Simulation summary

- low-density amorphous InGaZnO4 (4.75 g/cm³), O atom (bonded to 3 Ga and 1 Zn at 1.93 to 2.10 Å), non-defective cell, melt-quench realization 2: HSE06 on r2SCAN geometries (remark: such values missed their lab check; a learned potential made the glass; the sign means little, as η is near 1) ¹⁷O C_Q -1.71 MHz
- amorphous oxide with a metal composition of In:Ga:Zn = 3:2:1, O atom (bonded to 1 In, 2 Ga and 1 Zn at 1.90 to 2.29 Å), non-defective cell, melt-quench realization 1: r2SCAN with semicore states (remark: such values missed their lab check; a learned potential made the glass) ¹⁷O C_Q 2.99 MHz